{"compound": "Ti2Nb3Ta2C7", "space_group": "Cm", "method": "r2SCAN", "a [Å]": 13.67, "b-axis length [Å]": 3.140, "cell parameter along the c axis [Å]": 7.679}
{"compound": "NbCaO3", "space_group": "R3c, rhombohedral", "system": "Na_Ca, 1 in every 6 substituted", "method": "r2SCAN", "substitutional energy [eV]": 0.91}